{"formula": "rhombohedral ordered Ga2Sb1.5As3.5", "sg": "R3, #146", "xc": "HSE06", "theoretical E_g^dir [eV]": 0.528}
{"formula": "Mn7Ni", "sg": "Im-3m", "xc": "r²SCAN", "net magnetization [μB per atom]": 3.5}
{"formula": "trigonal Al2In4PSb5", "sg": "P3m1, #156", "xc": "PET-OMAD-S (machine-learned potential)", "elastic tensor component C44 [GPa]": 18.50, "VRH Poisson's ratio": 0.303, "theoretical Vickers hardness (H_v, empirical model) [GPa]": 3.163, "polycrystalline longitudinal sound velocity [km/s]": 3.795, "polycrystalline transverse sound velocity [km/s]": 2.018, "elastic Debye temperature θ_D [K]": 213.7}
{"formula": "orthorhombic CoCdF5", "sg": "Immm, #71", "case": "spins alternating (001) planes", "xc": "LDA", "net magnetization [μB per atom]": 0.0}
{"formula": "hexagonal Cu2BaSi", "sg": "P63/mmc, #194", "xc": "r²SCAN", "average volume per atom [Å³ per atom]": 21}
{"formula": "rhombohedral Fe9Hf2Sc", "sg": "R-3m, #166", "case": "-4.5% uniaxial strain along [0001], other dimensions held", "xc": "r²SCAN", "theoretical bandgap energy [eV]": 0.0}
{"formula": "monoclinic SnZnAg2STe3", "sg": "Cm, #8", "case": "-1% biaxial strain in the (001) plane", "xc": "PBEsol", "average volume per atom [Å³ per atom]": 28}
{"formula": "ZrSiO4", "sg": "I41/amd", "xc": "B1WC", "theoretical E_g^dir [eV]": 6.577}
{"formula": "rhombohedral MnSr2Br6", "sg": "R-3, #148", "xc": "LDA", "theoretical bandgap energy [eV]": 1.9}
{"formula": "triclinic C12H10Cl2HgN2O4", "sg": "P-1, #2", "xc": "HSE06+D3", "theoretical E_g^dir [eV]": 3.712}
{"formula": "rhombohedral Y2LaB6", "sg": "R-3m, #166", "case": "+3% biaxial strain in the (0001) plane, other dimensions held", "xc": "PET-OMat-S (machine-learned potential)", "strain energy [meV/atom]": 15.61, "mean in-plane stress (negative in compression) [GPa]": 5.452}
{"formula": "rhombohedral CuSrF6", "sg": "R-3m, #166", "xc": "PBEsol", "spin polarisation in the vicinity of the Fermi level [%]": 90.11}
{"formula": "CuZr2Sb3", "sg": "P-4m2", "xc": "LDA", "theoretical bandgap energy [eV]": 0.0}
{"formula": "rhombohedral Zn4Hg3Te7", "sg": "R3m, #160", "case": "-3% biaxial strain in the (0001) plane", "xc": "r²SCAN", "average volume per atom [Å³ per atom]": 30}
{"formula": "trigonal HfRu2VN4", "sg": "P3m1, #156", "case": "on the lattice of VRu2MoN4", "xc": "r²SCAN", "mean NN distance [Å]": 2.036, "average Hf-site bond length (6 nearest neighbors) [Å]": 2.257}
{"formula": "cubic In2Sr6O", "sg": "Fm-3m, #225", "xc": "HSE06", "average volume per atom [Å³ per atom]": 34}
{"formula": "monoclinic Ti2SiMoC4", "sg": "C2/m, #12", "xc": "HSE06", "density of states within about 0.2 eV of the Fermi energy [states/eV per atom]": 0.211}
{"formula": "rhombohedral ordered NiTe0.5Se1.5", "sg": "R-3m, #166", "xc": "PBEsol+DMFT", "largest local d moment surviving at long times in the paramagnet [μ_B]": 0.099, "maximum instantaneous local moment of a d shell [μ_B]": 1.083, "effective mass enhancement": 1.119}
{"formula": "wurtzite zinc sulfide", "sg": "P63mc, #186", "case": "started as wurtzite", "experiment": "band gap 3.91 eV (2H, 2 K, gap at Gamma)", "xc": "HISS", "theoretical E_g^dir [eV]": 3.991}
{"formula": "monoclinic Ir2Ca3Sr2", "sg": "C2/m, #12", "xc": "PET-OMat-S (machine-learned potential)", "B_0 [GPa]": 33}
{"formula": "hexagonal Ga3ScC3", "sg": "P63/mmc, #194", "xc": "r²SCAN", "theoretical bandgap energy [eV]": 0.6}
{"formula": "Cd3ZnSSe3", "sg": "P3m1", "xc": "PBEsol", "average volume per atom [Å³ per atom]": 26}
{"formula": "tetragonal AgCu2", "sg": "I4/mmm, #139", "case": "on the lattice of Pd2Ag", "xc": "PBEsol", "mean NN distance [Å]": 2.654, "average Cu-site bond length (12 nearest neighbors) [Å]": 2.749}
{"formula": "cubic AlNiCo2", "sg": "Fm-3m, #225", "xc": "HSE06", "theoretical bandgap energy [eV]": 0.0}
{"formula": "trigonal Ti3Sr2BaO9", "sg": "P-3m1, #164", "case": "+0.8% uniaxial strain along [11-20]", "xc": "PBEsol", "remark": "doubtful: the result may have an error that comes from the set-up or the analysis", "m_e* [m0]": 0.56}
{"formula": "HfTi4N", "sg": "C2/c", "xc": "mBEEF", "theoretical bandgap energy [eV]": 0.0}
{"formula": "tetragonal CoMoTiNb", "sg": "P4mm, #99", "xc": "PBEsol", "theoretical bandgap energy [eV]": 0.0}
{"formula": "rhombohedral Ag6Au", "sg": "R-3m, #166", "case": "at 7.5 GPa", "xc": "OFR2", "average volume per atom [Å³ per atom]": 16}
{"formula": "Y5ScNi2Zn4", "sg": "C2/m", "case": "+3% biaxial strain in the (001) plane", "xc": "optB88-vdW", "theoretical bandgap energy [eV]": 0.0}
{"formula": "orthorhombic NiPd3Ti2Ge3", "sg": "Amm2, #38", "case": "+1.5% biaxial strain in the (001) plane", "xc": "SevenNet-l3i5 (machine-learned potential)", "strain energy [meV/atom]": 4.022, "mean in-plane stress (negative in compression) [GPa]": 2.767}
{"formula": "tetragonal Ni2Pt5Fe2Si", "sg": "P4/mmm, #123", "xc": "LDA", "remark": "doubtful", "formation energy [eV per atom]": -0.2}
{"formula": "CsRb2Ag3BiSb", "sg": "R3m", "xc": "PET-OMat-S (machine-learned potential)", "elastic tensor component C44 [GPa]": 8.63, "VRH Poisson's ratio": 0.302, "polycrystalline longitudinal sound velocity [km/s]": 2.122, "polycrystalline transverse sound velocity [km/s]": 1.129, "elastic Debye temperature θ_D [K]": 112.7}